Computed values

Cu7GaAl6O14 (space group P63/m), N on O's site | the study of a defect (r²SCAN, along one configuration coordinate) | room-temperature spectral width of the acceptor emission 0.23 eV
Ru2Ir2Si3P (space group P21/c), (011) surface | r2SCAN | surface energy σ 1.95 J m-2
Pd3Ni5 (space group P4/mmm) | r2SCAN | crystal density 10.36 g/cm³ | energy relative to competing phases 48 meV per atom | cohesive energy of the solid 4.41 eV atom⁻¹ | density of states at the Fermi level 1.10 per eV per atom
ZnInGaO4 (space group R3m), neutral O vacancy, O-rich | r2SCAN | defect formation energy 4.51 eV
In4SbAs2P (space group P-42m) | HSE06 | theoretical Eg^dir 0.28 eV | theoretical fundamental gap including spin–orbit effects 0.13 eV
TiRhSn (space group F-43m), (331) surface | r2SCAN | surface energy σ 1.33 J m-2
Ta2FeZn3N6 (space group P2_1) | r2SCAN | average volume per atom 12.6 Å³ per atom
Sc2GaSi2 (space group P4/mbm) | r2SCAN | average volume per atom 17.3 Å³ per atom
(10-10) Hf3Sc2B2C4 surface (space group P6_3/mmc) | r2SCAN | surface energy σ 2.70 J m-2
zinc-blende LiF | HSE06 | theoretical Eg^dir 10.10 eV [observed: LiF (Fm-3m): band gap 13.6 eV (direct)]
NbSi (space group Cmcm), (101) surface | r2SCAN | work function Φ 4.37 eV
Al8La5Sr3O24 (space group Pm-3m), point defect V_O (q = 0) | r2SCAN | change in net magnetic moment per vacancy -3.24 Bohr magnetons
(0001) Zr4Sc8Cs3O8N8 surface (space group R-3m) | r²SCAN+rVV10 | surface energy σ 0.40 J m-2
Cu2CaSe2 (space group P-3m1) | r2SCAN | ε_elec from r2SCAN 8.23
Mg5In6O24P4 (space group C2/m) | r²SCAN+rVV10 | theoretical VBM–CBM gap 3.09 eV
Ba2MnPd2 (space group P-3m1), (0001) surface | r²SCAN+rVV10 | surface energy σ 0.28 J m-2
GaAuHf (space group P-6m2) | r2SCAN | average volume per atom 18.1 Å³ per atom
Hf5Tl2Rb2O12 (space group P-3) | r²SCAN+rVV10 | theoretical VBM–CBM gap 3.25 eV
Ni6OF10 (space group P-1) | r²SCAN+U | K0 109 GPa
Ti3Sc2N6 (space group C2/m) | r2SCAN | magnetization M 0.00 μ_B/atom
Zn3Ni8MnN3 (space group P4/mmm), point defect V_N (q = 0) | r2SCAN | change in net magnetic moment per vacancy 0.03 Bohr magnetons
(0 0 1) BiSbS4 surface (space group Cmc2_1) | r²SCAN+rVV10 | surface energy σ 0.25 J m-2
Hf2CdAg4OF12 (space group C2/m) | r²SCAN+rVV10 | magnetization M 0.00 μ_B/atom
GaCo11 (space group P4/mmm) | r2SCAN | average volume per atom 11.1 Å³ per atom